First-principles data

(100)-oriented tetragonal Ca$_2$AsH surface in #129, thickness t = 8.7 Å
functional: HSE03
calculated band gap: 1.8 eV

(100)-oriented tetragonal AlMo surface in #129, thickness t = 6.4 Å
functional: vdW-DF-cx
remark: doubtful: it includes the strain energy of another functional's geometry
surface energy: 2.9 J/m2

Cr3Pt5 in Cmmm
functional: GGA-PBEsol
remark: doubtful
net magnetic moment: 0.4 μB/atom

Ag3Zn3In in P63/m, neutral In-on-Zn antisite, 28-atom cell
functional: HISS
density of states within about 0.4 eV of the Fermi level: 0.196 states/eV per atom

(101)-oriented tetragonal MoTaN surface in #129, thickness t = 11.4 Å
functional: r2SCAN+SOC
remark: doubtful
density of states within about 0.2 eV of the Fermi level: 0.478 states/eV per atom

Sc4InS2 in P21/m, Se substituting for S, 1 in 8
functional: LDA
remark: doubtful: it includes the strain energy of another functional's geometry
substitution energy: 1.3 eV

HgZn2S3 in Pmm2, neutral S vacancy (site 3 of 4), 48-atom cell
functional: HSE06
calculated widest gap near the Fermi level: 2.424 eV
calculated gap between filled and empty levels: 2.424 eV

(100)-oriented orthorhombic AlGaSb$_2$ surface in #31, thickness t = 17.3 Å
functional: rev-vdW-DF2
electron affinity: 4.1 eV

hexagonal PdLaMg in #189
functional: HISS
calculated band gap: 0.0 eV

triclinic Ni$_5$Nb$_3$Sb$_5$ in #1, Mn substitutional on Nb ($\mathrm{Mn_{Nb}}$) (site 1 of 2), 1 out of 6
functional: LDA
remark: doubtful: it includes the strain energy of another functional's geometry
substitution energy: 2.2 eV

tetragonal ZnCaSiGeN$_4$ in #82
functional: GGA-PBEsol
bulk modulus: 152 GPa

In4Bi in C2/m, (010) surface, 9.4 Å film
functional: GGA-PBEsol
mean distance to the nearest neighbour: 3.157 Å
distance between the film's outermost nuclei: 7.059 Å
shortest distance between two atoms: 3.089 Å

tetragonal HgAg$_2$GeTe$_4$ in #82, Al substitutional on Hg ($\mathrm{Al_{Hg}}$), 1 out of 4
functional: r2SCAN+D3(BJ)
calculated gap between filled and empty levels: 0.000 eV

orthorhombic Pd$_3$Ni$_2$Ir in #38
functional: r²SCAN
density of states within about 0.4 eV of the Fermi level: 1.018 states/eV per atom
spin polarisation near the Fermi level: -41.17 %
largest spin moment on one atom: 1.105 μB
energy of mixing from IrNi5 and IrPd5 in the Amm2 structure: -2.867 meV/atom

monoclinic PtCuSr$_3$O$_6$ in #15, Nb substitutional on Pt ($\mathrm{Nb_{Pt}}$), 1 out of 4
functional: HSE06
remark: not the ground state
substitution energy: -6.2 eV

tetragonal SnInMg$_2$Sr in #107, Na substitutional on Sr ($\mathrm{Na_{Sr}}$), 1 out of 9
functional: TM
remark: doubtful: it includes the strain energy of another functional's geometry
substitution energy: 1.6 eV

tetragonal Fe$_4$ZrCaSi$_4$ in #123, neutral Zr vacancy ($\mathrm{V_{Zr}}$), 40 atoms per supercell
functional: PBEsol+DMFT
largest lasting moment of a d shell in the paramagnet: 0.524 μB
largest instantaneous moment of a d shell: 1.751 μB

trigonal CV$_2$ in #164, Bi substitutional on vanadium ($\mathrm{Bi_{V}}$), 5.56% Bi substitution
functional: HSE06
density of states within about 0.4 eV of the Fermi level: 0.358 states/eV per atom

MgHg3S3Se in R3m, (11-20) surface, 6.3 Å film
functional: HSE06
calculated smallest direct gap: 2.029 eV

trigonal Si$_{11}$C in #156
functional: GFN1-xTB (tight binding)
density of states within about 0.4 eV of the Fermi level: 0.119 states/eV per atom

(100)-oriented tetragonal CoZrSi surface in #129, thickness t = 9.3 Å
functional: r²SCAN
surface energy: 2.4 J/m2

monoclinic Pb$_7$S$_2$Se$_2$Te$_3$ in #12, neutral Te-on-Se antisite ($\mathrm{Te_{Se}}$), 42 atoms per supercell
functional: GGA-PBEsol
calculated widest gap near the Fermi level: 0.320 eV
calculated gap between filled and empty levels: 0.320 eV

(100)-oriented tetragonal Zn$_2$Pt$_2$La surface in #139, thickness t = 6.0 Å
functional: HISS
remark: doubtful
work function: 3.8 eV

(100)-oriented tetragonal IrTaCa surface in #129, thickness t = 6.7 Å
functional: r²SCAN
density of states within about 0.2 eV of the Fermi level: 1.184 states/eV per atom

rhombohedral HgMnTe$_2$ in #166
functional: r²SCAN
net magnetic moment: 0.8 μB/atom

tetragonal SnTe$_3$ in #129
functional: HSE06
remark: doubtful: it includes the strain energy of another functional's geometry
formation energy: 0.0 eV/atom

monoclinic Al$_3$Ta$_2$Hf$_4$C$_3$ in #15, neutral Al-on-Ta antisite ($\mathrm{Al_{Ta}}$), 24 atoms per supercell
functional: HSE12
density of states within about 0.4 eV of the Fermi level: 0.257 states/eV per atom

Zr2Ta2MoC5 in C2/m, P substituting for C (next to 6 Ta), 1 in 15
functional: r²SCAN
density of states within about 0.4 eV of the Fermi level: 0.249 states/eV per atom

In2Al2PSb3 in P1, Si substituting for Sb (site 1 of 3), 1 in 12
functional: GGA-PBEsol
substitution energy: 1.1 eV

LaY3HfZr3O14 in R-3m
functional: r²SCAN
mean electron effective mass: 0.78 m_e

Sr3InAlSi2 in Imm2, (010) surface, 4.8 Å film
functional: LDA
work function: 1.2 eV

(010)-oriented monoclinic Sc$_6$Se$_5$S surface in #12, thickness t = 5.7 Å
functional: HSE06
remark: doubtful: it includes the strain energy of another functional's geometry
surface energy: 0.8 J/m2